Computed values

compound & system & method & d(C–Si) in the product (shorter of the two new bonds) [Å] & R_C–Si (product, longer of two bonds formed) [Å] \\
\hline
clean Si(001)-(2×1) & reaction C2H4(g) → C2H4* (addition to dangling bonds; one C atom bonds to each site) at the two atoms of one dimer (bare Si and bare Si), in-plane supercell area 2.36 nm² & r2SCAN+rVV10 & 1.93 & 1.94 \\